Calculated properties

Calculations on LaZnP (P6_3/mmc, No. 194) with HSE yield a calculated band-gap energy of 0.00 eV.